r2SCAN meta-GGA run on cubic Na₂Pt₃B (P4₃32, no. 212), (110) slab finished: vacuum work function = 2.62 eV
r2SCAN+rVV10 run on Zr5TaSi4 (P4/m), (310) surface finished: vacuum work function = 3.91 eV
r2SCAN+rVV10 run on tetragonal CrAu₄ (I4/m, no. 87), (110) slab finished: vacuum work function = 4.96 eV
r2SCAN meta-GGA run on tetragonal Mg₈Tl (I4/mmm, no. 139), (301) slab finished: vacuum work function = 3.86 eV
r2SCAN meta-GGA run on orthorhombic NbIrSi (Pnma, no. 62), (210) slab finished: vacuum work function = 4.71 eV
r2SCAN meta-GGA run on Pd4Cu3 (C2/m), (310) surface finished: vacuum work function = 4.86 eV
r2SCAN meta-GGA run on B2 TiZn, (210) slab finished: vacuum work function = 4.08 eV
r2SCAN+rVV10 run on hexagonal Li₃Ag₃Sn (P6₃/m, no. 176), (123̄1) slab finished: vacuum work function = 3.95 eV
r2SCAN meta-GGA run on Hf3Os (Immm), (112) surface finished: vacuum work function = 4.22 eV
r2SCAN meta-GGA run on tetragonal Si₂BSb (I4̄2d, no. 122), (103) slab finished: vacuum work function = 4.65 eV
r2SCAN+rVV10 run on orthorhombic ScNiZn (Cmcm, no. 63), (130) slab, no spin finished: vacuum work function = 3.83 eV
r2SCAN meta-GGA run on monoclinic V₅C₂ (C2/m, no. 12), (021) slab finished: vacuum work function = 3.55 eV
r2SCAN meta-GGA run on orthorhombic SrLaAuSi₃ (Fmmm, no. 69), (110) slab finished: vacuum work function = 3.45 eV
r2SCAN meta-GGA run on tetragonal PdPt₃ (I4/mmm, no. 139), (112) slab finished: vacuum work function = 5.57 eV
r2SCAN+rVV10 run on tetragonal Nb₃Ga (P4₂/n, no. 86), (110) slab finished: vacuum work function = 4.11 eV
RPBE run on orthorhombic MoPt₂ (Immm, no. 71), (015) slab finished: vacuum work function = 4.98 eV
r2SCAN meta-GGA run on cubic SrAg₂₆F₂₇ (Fm3̄m, no. 225), (100) slab finished: vacuum work function = 4.63 eV
r2SCAN meta-GGA run on orthorhombic perovskite SrRuO₃, (001) slab finished: vacuum work function = 4.33 eV; vs measured: SrRuO3 (Pnma): work function 5.3 eV (approximate value)
r2SCAN+rVV10 run on orthorhombic La₃HgO (Imma, no. 74), (110) slab finished: vacuum work function = 3.22 eV
r2SCAN+rVV10 run on orthorhombic ScCuIn₂ (Cmcm, no. 63), (132) slab finished: vacuum work function = 4.24 eV
r2SCAN meta-GGA run on Pd5PbSb (P4/mmm), (112) surface finished: vacuum work function = 4.58 eV
r2SCAN meta-GGA run on orthorhombic Ti₂Zn₂Al (Cmmm, no. 65), (041) slab finished: vacuum work function = 4.13 eV
r2SCAN+rVV10 run on orthorhombic NaPb₂Se₃ (Immm, no. 71), (105) slab finished: vacuum work function = 5.00 eV
r2SCAN meta-GGA run on cubic LiRh₂Bi (Fm3̄m, no. 225), (111) slab finished: vacuum work function = 3.22 eV
DFT-LDA run on W3Si4 (I4/mmm), (103) surface finished: vacuum work function = 5.10 eV
r2SCAN meta-GGA run on orthorhombic YMoB₄ (Pbam, no. 55), (211) slab finished: vacuum work function = 4.01 eV
r2SCAN meta-GGA run on DyCo2Ge2 (I4/mmm), (105) surface finished: vacuum work function = 3.90 eV
r2SCAN meta-GGA run on orthorhombic ZrWMo (Imma, no. 74), (031) slab finished: vacuum work function = 3.76 eV
r2SCAN meta-GGA run on MoPt2-type VPt2 (Immm), (110) surface finished: vacuum work function = 5.01 eV
r2SCAN meta-GGA run on trigonal Zr₂C (P3̄m1, no. 164), (011̄1) slab finished: vacuum work function = 3.63 eV
r2SCAN meta-GGA run on Co5Ir2 (C2/m), (112) surface finished: vacuum work function = 5.18 eV
r2SCAN meta-GGA run on orthorhombic Sc₃Se (Cmcm, no. 63), (021) slab finished: vacuum work function = 3.19 eV